First-principles data

Compound & Symmetry & Method & Average distance from the La site to its 6 nearest neighbors [Å] \\
\hline
La2GeSiO7 & Cm & r²SCAN & 2.428 \\
lanthanum scandium aluminum nitride (LaSc$_2$AlN$_4$) & P2/m & GGA-PBE & 2.469 \\